VOBr2 (space group Immm) (in the ferromagnetic phase) was studied in DFT-LDA, where its density of states within about 0.4 eV of the Fermi level equals 0.398 states/eV per atom, its spin polarisation near the Fermi level equals 94.29 % and its largest spin moment on one atom equals 1.111 μB.